First-principles data

orthorhombic MnFeCoSn (#47), cell parameters taken from MnCoRuSn; DFT (r2SCAN) (remark: doubtful); lowest optical phonon at the zone centre (negative if imaginary): 38.91 cm⁻¹
rhombohedral ordered CdS0.2Se0.6Te0.2 (#160), uniaxially strained by +1.2% along [11-20]; DFT (r2SCAN); lowest optical phonon at the zone centre (negative if imaginary): 21.80 cm⁻¹
hexagonal NaAlAsH (#186), +2% strain along [11-20], no Poisson relaxation; DFT (r2SCAN); lowest optical phonon at the zone centre (negative if imaginary): 57.20 cm⁻¹; mean electronic relative permittivity: 5.772; long-wavelength refractive index (mean over directions): 2.402
rhombohedral ordered Si0.5Ge0.5 (#166); hybrid DFT (HSE06); calculated smallest direct gap: 1.244 eV
SrNiAuGa (R3m); DFT (r2SCAN); density of states within about 0.2 eV of the Fermi level: 0.505 states/eV per atom; mean Fermi velocity: 6.300 10⁵ m/s
Na2HgTe2 (I4/mmm); evGW0@r2SCAN; calculated smallest direct gap: 3.018 eV; median energy of the optical transitions: 6.175 eV
SiH3I (Pmn21), at 3 GPa; rVV10 (remark: without LO-TO splitting); highest zone-center phonon frequency: 2225 cm⁻¹
rhombohedral AlZn3 (#166), biaxial ε_∥ = -3%, (0001) plane; DFT (r2SCAN) (remark: doubtful: the k-mesh, or the interpolation on it, may be too coarse); energy relative to the unstrained cell: 3.146 meV/atom; mean in-plane stress, positive in tension: -0.540 GPa